First-principles data

Q: What does PBEsol (partly with r2SCAN force constants) + T-matrix and Boltzmann transport give for Na at an interstitial site in zincblende Ge0.5Si0.5 (ordered cell, defect charge +1, defect density 1e20 cm⁻³, scattering by free carriers not included) (remark: the same calculation in r2SCAN missed its lab check on dopants that give free carriers; the real, disordered material conducts heat much less well)?
A: The average phonon-defect scattering rate at 0.5 THz is 0.0051 ns⁻¹, the average phonon-defect scattering rate at 1 THz is 0.094 ns⁻¹, the average phonon-defect scattering rate at 1.5 THz is 0.60 ns⁻¹, the average phonon-defect scattering rate at 2 THz is 4.0 ns⁻¹, the average phonon-defect scattering rate at 3 THz is 59 ns⁻¹ and the average phonon-defect scattering rate at 4 THz is 75 ns⁻¹.

Q: What does HSE06 (partly with r2SCAN force constants) + T-matrix and Boltzmann transport give for F at an interstitial site in gallium arsenide (defects of charge -1 at 1 × 10²⁰ cm⁻³, no scattering by free electrons or holes) (remark: the same calculation in r2SCAN missed its lab check on dopants that give free carriers; the defect's scattering is probably a little low)?
A: The average phonon-defect scattering rate at 0.5 THz is 0.062 ns⁻¹, the average phonon-defect scattering rate at 1 THz is 30 ns⁻¹, the average phonon-defect scattering rate at 1.5 THz is 12 ns⁻¹, the average phonon-defect scattering rate at 2 THz is 34 ns⁻¹, the average phonon-defect scattering rate at 3 THz is 41 ns⁻¹ and the average phonon-defect scattering rate at 4 THz is 9.2 ns⁻¹.

Task: estimate the r2SCAN + T-matrix and Boltzmann transport result for Pt at the C position in 4H-silicon carbide (1×10²⁰ cm⁻³ neutral defects on carbon k sites in 4H) (remark: this method missed its lab check).
Answer: average phonon-defect scattering rate at 2 THz 8.4 ns⁻¹, average phonon-defect scattering rate at 3 THz 610 ns⁻¹, average phonon-defect scattering rate at 4 THz 230 ns⁻¹, average phonon-defect scattering rate at 6 THz 75 ns⁻¹, average phonon-defect scattering rate at 8 THz 120 ns⁻¹ and average phonon-defect scattering rate at 12 THz 140 ns⁻¹

Q: What does PBEsol (partly with r2SCAN force constants) + T-matrix and Boltzmann transport give for Y at the In position in indium arsenide (neutral defects at 1e20 cm⁻³) (remark: the same calculation in r2SCAN missed its lab check; the host's gap nearly or wholly closes in this functional)?
A: The average phonon-defect scattering rate at 0.5 THz is 0.46 ns⁻¹, the average phonon-defect scattering rate at 1 THz is 27 ns⁻¹, the average phonon-defect scattering rate at 1.5 THz is 48 ns⁻¹ and the average phonon-defect scattering rate at 2 THz is 24 ns⁻¹.

Q: What does r2SCAN + T-matrix and Boltzmann transport give for Mg at an interstitial site in aluminum nitride (defects of charge +2 at 1 × 10²⁰ cm⁻³, no scattering by free electrons or holes) (remark: this method missed its lab check on dopants that give free carriers; the defect's scattering is probably a little low)?
A: The average phonon-defect scattering rate at 2 THz is 0.30 ns⁻¹, the average phonon-defect scattering rate at 3 THz is 1.8 ns⁻¹, the average phonon-defect scattering rate at 4 THz is 6.5 ns⁻¹, the average phonon-defect scattering rate at 6 THz is 130 ns⁻¹, the average phonon-defect scattering rate at 8 THz is 140 ns⁻¹ and the average phonon-defect scattering rate at 12 THz is 200 ns⁻¹.

Q: What does HSE06 (partly with r2SCAN force constants) + T-matrix and Boltzmann transport give for Zn on B's site in BN (F-43m) (charge -1, no free-carrier scattering, 1e20 defects/cm³) (remark: the same calculation in r2SCAN missed its lab check on dopants that give free carriers; the defect's scattering is probably a little low)?
A: The average phonon-defect scattering rate at 3 THz is 0.69 ns⁻¹, the average phonon-defect scattering rate at 4 THz is 3.3 ns⁻¹, the average phonon-defect scattering rate at 6 THz is 140 ns⁻¹, the average phonon-defect scattering rate at 8 THz is 290 ns⁻¹, the average phonon-defect scattering rate at 12 THz is 66 ns⁻¹ and the average phonon-defect scattering rate at 16 THz is 97 ns⁻¹.

Q: What does PBEsol (partly with r2SCAN force constants) + T-matrix and Boltzmann transport give for B at the Ga position in indium gallium zinc oxide (R3m, rhombohedral) (ordered approximant, charge state q = +2, with B off-centering, 1 x 10^20 defects per cm³, electron–phonon scattering not included) (remark: the same calculation in r2SCAN missed its lab check on dopants that give free carriers; the defect's scattering is probably a little low; the real, disordered material conducts heat much less well)?
A: The average phonon-defect scattering rate at 0.5 THz is 0.10 ns⁻¹, the average phonon-defect scattering rate at 1 THz is 1.5 ns⁻¹, the average phonon-defect scattering rate at 1.5 THz is 9.0 ns⁻¹, the average phonon-defect scattering rate at 2 THz is 39 ns⁻¹, the average phonon-defect scattering rate at 3 THz is 88 ns⁻¹ and the average phonon-defect scattering rate at 4 THz is 96 ns⁻¹.

Task: estimate the PBEsol (partly with r2SCAN force constants) + T-matrix and Boltzmann transport result for Au at the In position in indium phosphide (defects of charge -2 at 1 × 10²⁰ cm⁻³, no scattering by free electrons or holes) (remark: the same calculation in r2SCAN missed its lab check on dopants that give free carriers; the defect's scattering is probably a little low).
Answer: average phonon-defect scattering rate at 0.5 THz 0.076 ns⁻¹, average phonon-defect scattering rate at 1 THz 13 ns⁻¹, average phonon-defect scattering rate at 1.5 THz 40 ns⁻¹, average phonon-defect scattering rate at 2 THz 41 ns⁻¹ and average phonon-defect scattering rate at 3 THz 10 ns⁻¹

Q: What does PBEsol (partly with r2SCAN force constants) + T-matrix and Boltzmann transport give for substitutional Br in germanium (defects of charge +1 at 1 × 10²⁰ cm⁻³, no scattering by free electrons or holes) (remark: the same calculation in r2SCAN missed its lab check on dopants that give free carriers; rough, as its electronic state depends on the k-points; the host's gap nearly or wholly closes in this functional)?
A: The average phonon-defect scattering rate at 0.5 THz is 0.21 ns⁻¹, the average phonon-defect scattering rate at 1 THz is 6.5 ns⁻¹, the average phonon-defect scattering rate at 1.5 THz is 110 ns⁻¹, the average phonon-defect scattering rate at 2 THz is 80 ns⁻¹, the average phonon-defect scattering rate at 3 THz is 81 ns⁻¹ and the average phonon-defect scattering rate at 4 THz is 92 ns⁻¹.

Q: What does HSE06 (partly with r2SCAN force constants) + T-matrix and Boltzmann transport give for a vacancy on O's site in beta-Ga2O3 (C2/m) (fourfold O site, charge +2, no free-carrier scattering, 1e20 defects/cm³) (remark: the same calculation in r2SCAN missed its lab check on dopants that give free carriers; the defect's scattering is probably a little low; a lower structure may have been missed; this charge state may not be the stable one)?
A: The average phonon-defect scattering rate at 1.5 THz is 3.8 ns⁻¹, the average phonon-defect scattering rate at 2 THz is 15 ns⁻¹, the average phonon-defect scattering rate at 3 THz is 72 ns⁻¹, the average phonon-defect scattering rate at 4 THz is 90 ns⁻¹ and the average phonon-defect scattering rate at 6 THz is 95 ns⁻¹.

Q: What does r2SCAN + T-matrix and Boltzmann transport give for Zn at the Ga position in gallium antimonide (defects of charge -1 at 1 × 10²⁰ cm⁻³, no scattering by free electrons or holes) (remark: this method missed its lab check on dopants that give free carriers; the defect's scattering is probably a little low)?
A: The average phonon-defect scattering rate at 0.5 THz is 0.0084 ns⁻¹, the average phonon-defect scattering rate at 1 THz is 0.20 ns⁻¹, the average phonon-defect scattering rate at 1.5 THz is 3.1 ns⁻¹, the average phonon-defect scattering rate at 2 THz is 6.3 ns⁻¹ and the average phonon-defect scattering rate at 3 THz is 0.44 ns⁻¹.

Task: estimate the PBEsol (partly with r2SCAN force constants) + T-matrix and Boltzmann transport result for substitutional N in silicon (charge state 0, 1 unpaired spin, N displaced from the lattice site, defect density 1e20 cm⁻³) (remark: the same calculation in r2SCAN missed its lab check; leaves out scattering by the defect's spin or reorientation; from a small supercell, whose images affect the defect strongly; sensitive to a small gap between the defect's levels).
Answer: average phonon-defect scattering rate at 1 THz 0.25 ns⁻¹, average phonon-defect scattering rate at 1.5 THz 1.5 ns⁻¹, average phonon-defect scattering rate at 2 THz 6.1 ns⁻¹, average phonon-defect scattering rate at 3 THz 86 ns⁻¹, average phonon-defect scattering rate at 4 THz 100 ns⁻¹ and average phonon-defect scattering rate at 6 THz 120 ns⁻¹

Task: estimate the r2SCAN + T-matrix and Boltzmann transport result for Mn at the Mg position in magnesium oxide (charge state +2, 3 unpaired electrons, free-carrier scattering neglected, defect concentration 1 × 10²⁰ cm⁻³) (remark: this method missed its lab check on dopants that give free carriers; the defect's scattering is probably a little low; leaves out scattering by the defect's spin or reorientation).
Answer: average phonon-defect scattering rate at 2 THz 0.21 ns⁻¹, average phonon-defect scattering rate at 3 THz 1.1 ns⁻¹, average phonon-defect scattering rate at 4 THz 4.9 ns⁻¹, average phonon-defect scattering rate at 6 THz 76 ns⁻¹, average phonon-defect scattering rate at 8 THz 98 ns⁻¹ and average phonon-defect scattering rate at 12 THz 140 ns⁻¹

Task: estimate the r2SCAN + T-matrix and Boltzmann transport result for substitutional Te in diamond (carbon) (q = -1, spin 1/2, with off-center relaxation of Te, defects at 1×10²⁶ m⁻³, phonon-electron scattering omitted) (remark: this method missed its lab check on dopants that give free carriers; leaves out scattering by the defect's spin or reorientation).
Answer: average phonon-defect scattering rate at 4 THz 12 ns⁻¹, average phonon-defect scattering rate at 6 THz 350 ns⁻¹, average phonon-defect scattering rate at 8 THz 610 ns⁻¹, average phonon-defect scattering rate at 12 THz 170 ns⁻¹, average phonon-defect scattering rate at 16 THz 210 ns⁻¹ and average phonon-defect scattering rate at 24 THz 200 ns⁻¹

Q: What does PBEsol (partly with r2SCAN force constants) + T-matrix and Boltzmann transport give for Si at an interstitial site in aluminum arsenide (defects of charge +2 at 1 × 10²⁰ cm⁻³, no scattering by free electrons or holes) (remark: the same calculation in r2SCAN missed its lab check on dopants that give free carriers; the defect's scattering is probably a little low)?
A: The average phonon-defect scattering rate at 0.5 THz is 0.040 ns⁻¹, the average phonon-defect scattering rate at 1 THz is 1.1 ns⁻¹, the average phonon-defect scattering rate at 1.5 THz is 34 ns⁻¹, the average phonon-defect scattering rate at 2 THz is 120 ns⁻¹, the average phonon-defect scattering rate at 3 THz is 83 ns⁻¹ and the average phonon-defect scattering rate at 4 THz is 89 ns⁻¹.

Task: estimate the r2SCAN + T-matrix and Boltzmann transport result for vanadium at the Hf position in m-hafnium oxide (defects of charge +1 at 1 × 10²⁰ cm⁻³, no scattering by free electrons or holes) (remark: this method missed its lab check on dopants that give free carriers; the defect's scattering is probably a little low; the host's anharmonic force constants fit less well than usual).
Answer: average phonon-defect scattering rate at 1.5 THz 4.6 ns⁻¹, average phonon-defect scattering rate at 2 THz 16 ns⁻¹, average phonon-defect scattering rate at 3 THz 51 ns⁻¹, average phonon-defect scattering rate at 4 THz 62 ns⁻¹, average phonon-defect scattering rate at 6 THz 85 ns⁻¹ and average phonon-defect scattering rate at 8 THz 140 ns⁻¹

Q: What does HSE06 (partly with r2SCAN force constants) + T-matrix and Boltzmann transport give for a vacancy on the B sublattice of zincblende boron phosphide (defects of charge -3 at 1 × 10²⁰ cm⁻³, no scattering by free electrons or holes) (remark: the same calculation in r2SCAN missed its lab check on dopants that give free carriers; from a small supercell, whose images affect the defect strongly; a lower structure may have been missed; this charge state may not be the stable one)?
A: The average phonon-defect scattering rate at 1.5 THz is 0.15 ns⁻¹, the average phonon-defect scattering rate at 2 THz is 0.49 ns⁻¹, the average phonon-defect scattering rate at 3 THz is 2.7 ns⁻¹, the average phonon-defect scattering rate at 4 THz is 10 ns⁻¹, the average phonon-defect scattering rate at 6 THz is 140 ns⁻¹ and the average phonon-defect scattering rate at 8 THz is 190 ns⁻¹.

Q: What does PBEsol (partly with r2SCAN force constants) + T-matrix and Boltzmann transport give for Sb at the Sn position in cassiterite (tin dioxide) (defects of charge +1 at 1 × 10²⁰ cm⁻³, no scattering by free electrons or holes) (remark: the same calculation in r2SCAN missed its lab check on dopants that give free carriers; the defect's scattering is probably a little low)?
A: The average phonon-defect scattering rate at 1.5 THz is 0.075 ns⁻¹, the average phonon-defect scattering rate at 2 THz is 0.31 ns⁻¹, the average phonon-defect scattering rate at 3 THz is 4.9 ns⁻¹, the average phonon-defect scattering rate at 4 THz is 7.0 ns⁻¹, the average phonon-defect scattering rate at 6 THz is 17 ns⁻¹ and the average phonon-defect scattering rate at 8 THz is 30 ns⁻¹.

Q: What does HSE06 (partly with r2SCAN force constants) + T-matrix and Boltzmann transport give for Sb at the B position in zincblende boron arsenide (q = +1, S = 1/2, n_def = 1 × 10²⁰ cm⁻³, no scattering by free electrons or holes) (remark: the same calculation in r2SCAN missed its lab check on dopants that give free carriers; leaves out scattering by the defect's spin or reorientation; from a small supercell, whose images affect the defect strongly)?
A: The average phonon-defect scattering rate at 1.5 THz is 14 ns⁻¹, the average phonon-defect scattering rate at 2 THz is 330 ns⁻¹, the average phonon-defect scattering rate at 3 THz is 36 ns⁻¹, the average phonon-defect scattering rate at 4 THz is 63 ns⁻¹, the average phonon-defect scattering rate at 6 THz is 68 ns⁻¹ and the average phonon-defect scattering rate at 8 THz is 68 ns⁻¹.

Q: What does PBEsol (partly with r2SCAN force constants) + T-matrix and Boltzmann transport give for N at the O position in wurtzite beryllium oxide (P6_3mc, hexagonal) (defects of charge -1 at 1 × 10²⁰ cm⁻³, no scattering by free electrons or holes) (remark: the same calculation in r2SCAN missed its lab check on dopants that give free carriers; the defect's scattering is probably a little low; the change in the bonds probably reaches beyond the atoms calculated)?
A: The average phonon-defect scattering rate at 3 THz is 0.034 ns⁻¹, the average phonon-defect scattering rate at 4 THz is 0.14 ns⁻¹, the average phonon-defect scattering rate at 6 THz is 0.90 ns⁻¹, the average phonon-defect scattering rate at 8 THz is 3.2 ns⁻¹, the average phonon-defect scattering rate at 12 THz is 21 ns⁻¹ and the average phonon-defect scattering rate at 16 THz is 22 ns⁻¹.

Task: estimate the HSE06 (partly with r2SCAN force constants) + T-matrix and Boltzmann transport result for Hf at the Zn position in zinc oxide (defects of charge +2 at 1 × 10²⁰ cm⁻³, no scattering by free electrons or holes) (remark: the same calculation in r2SCAN missed its lab check on dopants that give free carriers; the defect's scattering is probably a little low; the change in the bonds probably reaches beyond the atoms calculated; the longest shear waves are probably too slow).
Answer: average phonon-defect scattering rate at 0.5 THz 0.46 ns⁻¹ and average phonon-defect scattering rate at 1 THz 8.0 ns⁻¹

Task: estimate the PBEsol (partly with r2SCAN force constants) + T-matrix and Boltzmann transport result for H at the N position in gallium nitride (1×10²⁰ cm⁻³ neutral defects, hydrogen relaxed off-site into a vacancy–interstitial-like configuration) (remark: the same calculation in r2SCAN missed its lab check; from a small supercell, whose images affect the defect strongly).
Answer: average phonon-defect scattering rate at 1 THz 0.59 ns⁻¹, average phonon-defect scattering rate at 1.5 THz 4.2 ns⁻¹, average phonon-defect scattering rate at 2 THz 26 ns⁻¹, average phonon-defect scattering rate at 3 THz 89 ns⁻¹, average phonon-defect scattering rate at 4 THz 63 ns⁻¹ and average phonon-defect scattering rate at 6 THz 53 ns⁻¹